{"compound": "amorphous In-Ga-Zn oxide (In:Ga:Zn = 3:1:2)", "system": "Zn atom (with a share of the trapped electrons; neighbours O at 1.92, 2.08 and 2.21 Å; nearest metal Ga at 2.47 Å; 2.64 Å from the defect) at interstitial H (charge -1; as a hydroxyl; nearest metals Ga at 2.3 Å, Zn at 2.6 Å, In at 2.7 Å, Ga at 2.8 Å and In at 2.8 Å)", "method": "LAK ΔSCF on r2SCAN geometries", "remark": "not checked against measurements; a learned potential made the glass; it may ionize in a larger cell; metals trap two of the electrons, and in HSE06 such forms are almost never as stable as charge +1; without the cell's charged background, about 0.2 eV higher per unit of positive charge", "core-level Zn 2p binding-energy shift (relative to its element's mean in the defect-free film) [eV]": -0.26}
{"compound": "amorphous indium gallium zinc oxide with an atomic ratio of In:Ga:Zn = 5:1:3", "system": "Zn atom (neighbours O at 1.96, 1.97 and 2.01 Å; H at 1.66 Å; nearest metal Zn at 2.75 Å; 1.66 Å from the defect) at an O vacancy holding one H (charge -1; as H on metal; the missing O was bonded to 2 In and 2 Zn; nearest metals Zn at 1.7 Å, Zn at 2.0 Å, In at 2.3 Å, In at 2.4 Å and Ga at 3.5 Å)", "method": "LAK ΔSCF on r2SCAN geometries", "remark": "not checked against measurements; a learned potential made the glass; it may ionize in a larger cell; metals trap two of the electrons, and in HSE06 such forms are almost never as stable as charge +1; without the cell's charged background, about 0.2 eV higher per unit of positive charge", "core-level Zn 2p binding-energy shift (relative to its element's mean in the defect-free film) [eV]": 0.66}